| Formula | Symmetry | Theory | Remark | top zone-centre optical mode [cm^-1] |
|---|---|---|---|---|
| Ta4V | I4/m | PET-OMat-S (machine-learned potential) | without LO-TO splitting | 202 |
| Ca2WInO6 | Fm-3m | PET-OMat-S (machine-learned potential) | without LO-TO splitting | 898 |
| CaZrWO6 | P312 | PET-OMat-S (machine-learned potential) | without LO-TO splitting | 751 |
| Hf4CrCN4 | I4mm | SevenNet-l3i5 (machine-learned potential) | without LO-TO splitting | 616 |
| ordered Cd0.2Zn0.8O | Immm | MACE-MPA-0 (machine-learned potential) | without LO-TO splitting | 501 |
| TiV2CrN4 | R3m | PET-OMat-S (machine-learned potential) | without LO-TO splitting | 591 |
| WAlSe4 | C2/m | PET-MAD-S 1.6 (machine-learned potential) | without LO-TO splitting | 357 |
| CaFeAgSi2 | I-4m2 | PET-OMat-S (machine-learned potential) | not the ground state; without LO-TO splitting | 360 |